Computed values

| Formula | Functional | Remark | Result |
|---|---|---|---|
| film of In2O3(100) (Ia-3) on KF(100) (Fm-3m) | r2SCAN+rVV10 | - | work of separation 0.65 J/m²; interface dipole 1.57 eV |
| film of NdHg(100) (Pm-3m) on ZnGa2O4(100) (Fd-3m) | r2SCAN+rVV10 | this method failed a lab check: work of separation | work of separation 3.29 J/m² |
| TiC(110) with a W(110) overlayer | r2SCAN+rVV10 | - | work of separation 5.02 J/m²; work of adhesion (at most twice the metal's surface energy) 5.02 J/m²; contact angle 73 degrees |
| P-3m1 La2O3(0001) on Fd-3m Si(111) | r2SCAN+rVV10 | - | work of separation 1.08 J/m²; interface dipole -1.95 eV |
| film of YBO3(100) (Cmcm) on BaPdS2(110) (Cmcm) | r2SCAN+rVV10 | - | work of separation 1.21 J/m²; interface dipole 0.93 eV |
| film of HfO2(111) (Fm-3m) on SiC2N4(111) (Pn-3m) | r2SCAN+rVV10 | - | work of separation 0.80 J/m² |
| Ga(010) on Si3N4(10−10) (α-silicon nitride structure) | r2SCAN+rVV10 | this method failed its lab check | work of separation 1.75 J/m² |
| film of MgGeP2(110) (I-42d) on Si(111) (Fd-3m) | r2SCAN+rVV10 | - | work of separation 1.71 J/m²; interface dipole -0.19 eV |
| film of LaCuOS(001) (P4/nmm) on HfSiO4(100) (I41/amd) | r2SCAN+rVV10 | - | work of separation 0.66 J/m²; interface dipole 1.09 eV |
| I-42d AgAlS2(101) on I-42d MgGeP2(101), fit 2 | r2SCAN+rVV10 | - | work of separation 1.01 J/m²; interface dipole 0.82 eV |
| film of ScAlN2(010) (Pmc21) [wurtzite (10-10)] on In2O3(100) (Ia-3) | r2SCAN+rVV10 | - | work of separation 1.92 J/m²; interface dipole -2.50 eV |
| film of CaF2(110) (Fm-3m) on SrBi2Ta2O9(100) (Cmc21) | r2SCAN+rVV10 | - | work of separation 0.61 J/m²; interface dipole 0.43 eV |